DFT results

TASK run on interstitial H near the Al2O3/GaN(0001) interface, z = 3.7 Å into the a-Al2O3 from interface 1, GaN Ga face (0001) against amorphous Al2O3, coordination 1 O (q = +1) and 1 Al (q = -1) (remark: one site in one model; its depth differs with its charge; the same calculation in HSE06 missed its lab check) finished: Fermi level position above the GaN VBM where the stable charge state changes between +1 and -1 = 2.37 eV
DFT (r2SCAN) run on layered hexagonal (held flat) GaN with Zn on 4.17% of the cation sites and Si on 4.17% of the cation sites, stress-free, one quasi-random Ga44Zn2Si2N48 cell (remark: the same calculation in HSE06 missed its lab check) finished: computed band gap (counting any defect levels) = 1.87 eV
r2SCAN+rVV10 run on amorphous SiO2 film surface with an areal OH density of 4.1/nm², reaction Ru(PhEt)(Et-chd) → Ru(PhEt)* + Et-chd (Ru(PhEt)(Et-chd) = (1-ethyl-1,4-cyclohexadiene)(ethylbenzene)ruthenium) at a full inhibitor layer of bis(dimethylamino)dimethylsilane (bound by SiMe2(NMe2)2 + H* → SiC4H12N* + C2H7N; 2.1 per nm²), less one molecule per cell,, supercell area of 1.45 nm² (remark: not checked against measurements; one patch of a glass that a learned potential made; other bonds change too; the reference layer relaxed to a lower form; the slab has a lower form) finished: energy change of reaction from isolated reactants to adsorbed products = 0.82 eV, energy of the separated products relative to the separated reactants = 2.49 eV
HSE06-D3//r2SCAN+rVV10 run on atomic N adsorbed on fluorinated α-Al2O3(0001), with 15.3 bridging F per nm², coverage 0.73 per nm² (remark: not checked against measurements) finished: binding energy to the surface (negative if bound) = -0.07 eV, adsorption energy with respect to 1/2 N2(g) = 4.83 eV
ωB97M-V//ωB97X-D3(BJ) run on gaseous CH2, name: methylene finished: C 2p component of the MO hosting the attached electron after geometry relaxation of the anion = 96 %, RMS radius of the excess-electron orbital in the relaxed anion = 1.5 angstrom
DFT (r2SCAN) run on defect complex of an oxygen vacancy and an added fluorine atom near the a-HfO2/a-InGaZn4O7 heterointerface, 0.9 Å deep in a-InGaZn4O7, measured from interface 2 (remark: one site in one model; a nearby site is lower; a lower state of another sort isn't counted; a lower structure may be missing; not checked against measurements) finished: energy released on binding a free F atom, with the Fermi level at the valence-band maximum of amorphous InGaZn4O7 = 5.36 eV
LAK on r2SCAN geometries run on amorphous InGaZnO4 of low density (4.75 g/cm³), O atom (bonded to 1 In and 2 Ga at 1.81 to 2.26 Å), defect-free, quenched sample 1 (remark: such values missed their lab check; a learned potential made the glass) finished: oxygen-17 quadrupolar coupling C_Q = 5.08 MHz
transition-state theory on optB88-vdW//r2SCAN+rVV10 run on non-crystalline Si3N4 with 4.3 surface NH2 and 4.3 surface NH per square nanometer, reaction N-H* + MoCl5 → N-MoCl4* + HCl at a full inhibitor layer of 2,2,6,6-tetramethyl-3,5-heptanedione (enol) (bound by Hthd + NH2* → C11H19O2* + NH3; 1.7 per nm²), less one molecule per cell,, surface cell area 1.16 nm², p = 10 Pa (remark: not checked against measurements; an unconfirmed saddle; its edge-sharing tetrahedra may be unusually reactive; one patch of a glass that a learned potential made; the reference layer relaxed to a lower form; the slab has a lower form; with estimated vibrations) finished: log10 of the back-reaction rate constant in s⁻¹ at 400 °C = 10.3, log10 of the reactive sticking probability at 400 °C = 0.0
CCSD(T)//ωB97X-D3(BJ) run on gas-phase electron-impact dissociative ionization e + CoCl2(NH3) → CoCl(NH3)⁺ + Cl + 2e (remark: not checked against measurements) finished: thermochemical threshold at 0 K = 11.06 eV
r2SCAN-D4/SMD//B3LYP-D4 run on the aqueous cleavage of the Ge-H bond of Ge(SiH3)3-H (a cluster model of SiGe) by HF2⁻, 3 further explicit waters, etchant at 1 mol/L, direct path with no adduct (remark: this method missed its lab check; the change with temperature is unreliable; ωB97M-V's barriers for Ge and SiGe are far above those from measured etch rates) finished: log₁₀(k_TST/s⁻¹) per bond (80 °C, [etchant] = 1 M) = -7.3
r2SCAN-D4/SMD//B3LYP-D4 run on aq. reaction producing CH3COOH + GeF(OH)2(OSiH3) from CH3C(O)OOH + GeF(OH)2(SiH3), 1 M undissociated species in pure water, implicit solvent only (remark: checked against only a few measurements) finished: ΔG_rxn at 25 °C = -417.4 kJ/mol
LAK + Boltzmann transport with a constant mean free path run on YPt2 in No. 227, r2SCAN-relaxed structure (remark: the same calculation in r2SCAN missed its lab check) finished: apparent Hall density at T = 295 K based on the magnitude of the average RH = 2.54 ×10²² cm⁻³, carrier Hall mobility normalised to a mean free path of 1 nm at 295 K = 1.40 cm² V⁻¹ s⁻¹
DD-PBE0 on HSE06 geometries run on diamond cubic Si, Fe_{Si} defect, charge 0, spin 2, about Cs symmetry, nucleus: Si with 3 Si at 2.33 to 2.37 Å and 1 Fe at 2.39 Å, 2.39 Å from the atom with the most spin, mean of 2 alike finished: spin density integrated over the atom's Voronoi cell = 0.089 electrons
RPBE//rev-vdW-DF2 run on reaction Co(CO)3(NO)(g) + 4 SiH2I2(g) → CoSi2(s) + 2 SiI4(g) + 3 CO(g) + 4 H2(g) + NO(g) (remark: this method missed its lab check, putting depositions too far uphill) finished: electronic reaction energy ΔEr = 2.53 eV, reaction Gibbs energy at 200 °C with all gaseous species at partial pressures of 1 bar = -0.36 eV, reaction Gibbs energy at 300 °C with all gaseous species at partial pressures of 1 bar = -0.89 eV, reaction Gibbs energy at 400 °C with all gaseous species at partial pressures of 1 bar = -1.43 eV
ωB97M-V without VV10//ωB97X-D3(BJ) run on gaseous MoMeF4, name: tetrafluoro(methyl)molybdenum (remark: not checked against measurements) finished: static isotropic electronic polarizability α_iso = 8.38 Å³
LAK + Landauer transport run on P at the Σ13 (510)[001] symmetric tilt grain boundary in bcc Mo, interstitial, 1.32 solute atoms per nm² (remark: the same calculation in r2SCAN missed its lab check on pure metals' clean boundaries; the functionals differ widely on the added resistance; may not be converged) finished: ΔγGB (specific resistance change from the clean GB) = 0.007 fΩ m², AR = 0.632 fΩ m², 1 − T̄ (T̄ = mean electron transmission probability) = 42.9 %, area-normalised Landauer conductance, G/A = 0.6796 ×10¹⁵ S/m²
harmonic transition-state theory on RPBE//rev-vdW-DF2 run on MoSi2(10-11) surface reaction SiCl2CH3* → SiClCH3* + Cl* (hexagonal crystal structure, Si-terminated slab) finished: log10(kf/s⁻¹) at 200 °C = 6.9, log10(kf/s⁻¹) at 300 °C = 7.8, log10(kf/s⁻¹) at 400 °C = 8.4, log10 of the reverse rate constant in s⁻¹ at 300 °C, per site at unit coverages = 5.4
r2SCAN with semicore states run on amorphous In-Ga-Zn oxide (In:Ga:Zn = 2:2:1), O atom (bonded to 2 Ga and 1 Zn at 1.82 to 1.97 Å), defect-free, quenched sample 6 (remark: such values missed their lab check; a learned potential made the glass) finished: oxygen-17 quadrupolar coupling C_Q = 5.01 MHz
ωB97M-V/C-PCM//B3LYP-D4 with no outer waters run on FeCl2(H2O)4(aq) + Cl⁻ = FeCl3(H2O)2⁻ + 2 H2O (remark: the same calculation in ωB97M-V/SMD missed its lab check) finished: log K for binding at 25 °C = 4.0
hybrid DFT (HSE06) run on V_O defect in amorphous In-Ga oxide, In/Ga = 1/2, average over sites, Fermi energy at the conduction band bottom, with respect to ½O2 (remark: a learned potential made the glass; not checked against measurements; some of its traps are shallow in r2SCAN, and may ionise in a larger cell) finished: formation energy in charge state 0 = 3.61 eV
DFT (r2SCAN) run on extra H atom at the dangling bond of a Si atom bound to three C atoms near the interface of SiO2 on the (0001) and (000-1) faces of 4H-SiC, 0.8 Å from the SiO2/4H-SiC(0001) Si-face interface (interface 1), on the 4H-SiC side (remark: one site in one model; this method missed its lab check) finished: Si-H bond length, charge state 0 = 1.458 angstrom, harmonic Si-H bond-stretching frequency, q = 0 = 2382 cm-1, anharmonic ν(Si-H), q = 0 = 2323 cm-1, harmonic Si–D stretching frequency, charge state 0 = 1714 cm-1, anharmonically corrected Si-D stretch wavenumber for charge state 0 = 1683 cm-1
r2SCAN+rVV10 run on 2×2 Al-adatom reconstruction of clean AlN(0001), reaction NH3(g) → NH2* + H* (dissociative adsorption; NH2 goes to the Al rest atom and H to the Al adatom) at an adatom and the nearest rest atom (bare Al and bare Al), simulation cell of area 1.00 nm² (remark: its k-points omit Γ, so the gap may be too wide) finished: vacuum-referenced highest occupied level of the unreacted slab = -4.51 eV, pre-reaction slab LUMO (vs. vacuum) = -3.00 eV
scalar-relativistic MP2 run on pair of neutral Be and Y atoms in vacuum, lowest potential curve found, separated-atom asymptote set to zero (remark: not checked against measurements; less sure, as one determinant describes the pair poorly) finished: two-body interaction energy at 1.3 Å separation = 12.12 eV, two-body interaction energy at 1.4 Å separation = 8.791 eV, two-body interaction energy at 1.5 Å separation = 6.610 eV, two-body interaction energy at 1.6 Å separation = 5.127 eV, two-body interaction energy at 1.8 Å separation = 2.752 eV
RPBE//r2SCAN+rVV10 run on Ru(0001) (clean surface), dicarbonyl(cyclopentadienyl)cobalt adsorbed, supercell area of 1.01 nm² (remark: not checked against measurements) finished: molecular E_ads, negative for exothermic adsorption = -1.30 eV
r2SCAN-D4//PBE0-D3(BJ) run on gas-phase reaction SbH3 + NH3 → SbH2(NH2) + H2 (remark: not checked against measurements; the barrier from the reactants' complex may be much higher) finished: one-step activation enthalpy at 298 K relative to the separated reactants = 165.3 kJ/mol
CCSD(T)//ωB97X-D3(BJ) run on gas-phase dissociative electron attachment e⁻ + InEt2Cl → InEt2⁻ + Cl (remark: not checked against measurements) finished: thermochemical threshold at 0 K = 3.00 eV
HSE06 on r2SCAN geometries run on amorphous In-Ga-Zn-O (In:Ga:Zn = 1:3:6), O atom (neighbours Ga at 1.85 Å (which has 3 O), Zn at 1.99 Å (4 O), In at 2.17 Å (5 O); 2.41 Å from the defect) at an O vacancy (charge 0; the missing O was bonded to 1 In, 2 Ga and 1 Zn; nearest metals Ga at 1.7 Å, Ga at 1.7 Å, Zn at 1.8 Å, In at 2.7 Å and Ga at 3.2 Å) (remark: such values missed their lab check; a learned potential made the glass) finished: oxygen-17 quadrupolar coupling C_Q = 4.77 MHz, EFG tensor asymmetry = 0.69
RPBE//rev-vdW-DF2 run on reaction Ir(C2H4)2Cp(g) + 49/2 O3(g) → Ir(s) + 9 CO2(g) + 49/2 O2(g) + 13/2 H2O(g) (remark: this method missed its lab check, putting depositions too far uphill) finished: electronic reaction energy ΔEr = -87.62 eV, reaction Gibbs energy at 200 °C with all gaseous species at partial pressures of 1 bar = -97.11 eV, reaction Gibbs energy at 300 °C with all gaseous species at partial pressures of 1 bar = -99.19 eV, reaction Gibbs energy at 400 °C with all gaseous species at partial pressures of 1 bar = -101.21 eV
rev-vdW-DF2 run on elementary step *Al(CH3CH(CH2)CH3)3F → *Al(CH3CH(CH2)CH3)3 + *F over the Al-terminated Al3Ta (110) facet (remark: this method puts whole depositions too far uphill) finished: reaction energy with each species adsorbed separately = 0.57 eV
r2SCAN + T-matrix and Boltzmann transport run on 3C-GaP, Sn_{Ga} defect, [defect] = 1×10²⁰ cm⁻³, q = +1, ignoring scattering from mobile carriers (remark: this method missed its lab check on dopants that give free carriers) finished: κL (300 K, defect mass perturbation only) = 59.0 W/m-K
r2SCAN+rVV10 run on amorphous HfO2 film surface with an areal OH density of 6.7/nm², reaction MoCl5 → MoCl4* + Cl* at a full inhibitor layer of ethanol (bound by EtOH + OH* → C2H5O* + H2O; 5.9 per nm²), supercell area of 1.19 nm² (remark: not checked against measurements; from a constrained structure, not a true saddle; one patch of a glass that a learned potential made) finished: transition-state energy relative to the separated reactants = 0.44 eV, activation barrier from the adsorbed state = 1.13 eV, change in transition-state energy on inhibition, inhibited minus uninhibited, most favourable site on each surface = 3.02 eV
ωB97X-D3(BJ) run on gaseous TaFCl4, name: tetrachlorofluorotantalum finished: zero-point energy = 0.207 eV, ω_min (harmonic) = 68 cm-1, max. harmonic vib. freq. = 661 cm-1